Computed values

| compound | symmetry | functional | remark | energy of mixing from ZrTe and ZrSe in the Pnma structure [meV/atom] |
|---|---|---|---|---|
| Zr4Te3Se | Pm | r2SCAN | doubtful: the cell and its end members may not have kept one structure | 20.78 |
| ordered ZrTe0.5Se0.5 | Pmc2_1 | r2SCAN | doubtful: the cell and its end members may not have kept one structure | 42.19 |